{"compound": "[RuBr₂(H₂O)₄]+ in aqueous media", "system": "octahedral structure, 2S + 1 = 2", "method": "ωB97M-V/SMD//B3LYP-D4 with no outer waters", "IAO charge on Ru [e]": 1.14, "average IAO charge per Br ligand [e]": -0.48, "mean q_IAO per H₂O ligand [e]": 0.20, "most positive IAO partial charge among the hydrogen atoms [e]": 0.448, "spin population at the Ru center": 0.91}